DFT results

HISS run on elemental silicon, Fe–Al defect pair (Feᵢ–Al_Si), spin state with total moment 4 μB for defect charge +1 and 3 μB for defect charge 0 (remark: such values missed their lab check) finished: vertical emission energy if radiative (electron capture at charge +1) = 1.03 eV, vertical photoionization energy (electron release from charge 0) = 1.24 eV, vertical emission energy if radiative (hole capture at charge 0) = 0.18 eV, vertical photoionization energy (hole release from charge +1) = 0.39 eV
HISS run on 4H-carborundum, vacancy–P defect pair (v_C–P_Si), C(k) and Si(k) sites, spin moment 0 μB in the +1 charge state and 1 μB in the 0 charge state, with the +1 state in a metastable geometry (remark: such values missed their lab check) finished: vertical emission energy if radiative (electron capture at charge +1) = 0.71 eV, vertical photoionization energy (electron release from charge 0) = 1.88 eV, vertical emission energy if radiative (hole capture at charge 0) = 1.80 eV, vertical photoionization energy (hole release from charge +1) = 2.97 eV
DD-r2SCAN run on anatase TiO2 in I41/amd, Cr on Ti's site, net spin 2 μB at charge +2 and 1 μB at charge +1 (remark: the same atoms are lower as another defect; the spin is unsure; such values missed their lab check) finished: vertical emission energy if radiative (electron capture at charge +2) = 1.68 eV
HISS run on low quartz (silicon(IV) oxide), Mg–F defect pair (Mg_Si–F_O), spin state with total moment 1 μB for defect charge +2 and 0 μB for defect charge +1 (remark: it has rearranged away from the named sites; such values missed their lab check) finished: vertical emission energy if radiative (electron capture at charge +2) = 6.07 eV, vertical photoionization energy (hole release from charge +2) = 2.90 eV
r²SCAN run on baddeleyite (zirconium oxide), Cl replacing O, 3-fold Zr-coordinated O site, mean distance 2.09 Å, total magnetic moment 1 μB for q = +2 and 0 μB for q = +1 (remark: one charge is never the lowest (negative U); one charge would lose its carrier to a band; such energies were too low in their lab check) finished: vertical emission energy if radiative (electron capture at charge +2) = 3.34 eV
DD-r2SCAN run on monoclinic hafnium dioxide, vacancy–Mg defect pair (v_O–Mg_Hf), 3-fold Hf-coordinated O site, mean distance 2.08 Å, total magnetic moment 0 μB for q = +2 and 1 μB for q = +1 (remark: one charge is never the lowest (negative U); such values missed their lab check) finished: vertical emission energy if radiative (electron capture at charge +2) = 0.91 eV
HISS run on C-type scandium(III) oxide, N replacing O, spin state with total moment 2 μB for defect charge +3 and 1 μB for defect charge +2 (remark: one charge is never the lowest (negative U); such values missed their lab check) finished: vertical emission energy if radiative (electron capture at charge +3) = 3.52 eV, vertical photoionization energy (electron release from charge +2) = 6.50 eV, vertical emission energy if radiative (hole capture at charge +2) = 0.16 eV, vertical photoionization energy (hole release from charge +3) = 3.13 eV
DD-r2SCAN run on α-aluminium oxide in R3̄c, As replacing Al, spin state with total moment 1 μB for defect charge +1 and 0 μB for defect charge 0 (remark: one charge is never the lowest (negative U); such values missed their lab check) finished: vertical emission energy if radiative (electron capture at charge +1) = 3.85 eV, vertical photoionization energy (electron release from charge 0) = 7.10 eV, vertical emission energy if radiative (hole capture at charge 0) = 3.05 eV, vertical photoionization energy (hole release from charge +1) = 6.30 eV